DFT results

r2SCAN on r2SCAN+rVV10 geometries gives a vacuum-separated HfO2 (001) slab containing 6 cation planes and constructed from the non-centrosymmetric orthorhombic structure (space group Pca2_1) (polar axis [001], 1×2 slab with 2 OH⁻ added to the positively poled face and 2 H⁺ to the negatively poled face, 2 Hf replaced by La and 1 O removed per 52 Å² cell, La in the outermost cation layer of the positively poled face) (remark: the same calculation in r2SCAN+rVV10 missed its lab check; the doped film is only metastable with the dopants in the middle) a dopant segregation energy (mid-film reference, negative when segregation is favored) of -0.993 eV per La. PBEsol on r2SCAN+rVV10 geometries predicts that a free-standing (101) film of 6 cation layers cut from tetragonal (P42/nmc) ZrO2 (indexed on a 3.6 × 3.6 × 5.2 Å cell, bare, doped with 1 La for Zr and 1 interstitial H per 45 Å² cell, dopants in the second cation layer) (remark: the same calculation in r2SCAN+rVV10 missed its lab check) has a dopant segregation energy (mid-film reference, negative when segregation is favored) of -0.432 eV per La. r2SCAN on r2SCAN+rVV10 geometries gives a free-standing (101) slab of tetragonal (P42/nmc) Hf0.5Zr0.5O2 with 6 cation layers (indexed on a 3.6 × 3.6 × 5.2 Å cell, Hf and Zr in alternate planes, bare, doped with 1 La for Hf and 1 interstitial H per 45 Å² cell, dopants in the second cation layer) (remark: the same calculation in r2SCAN+rVV10 missed its lab check; the doped film is only metastable; the doped film is only metastable with the dopants in the middle) a dopant segregation energy (mid-film reference, negative when segregation is favored) of -0.340 eV per La.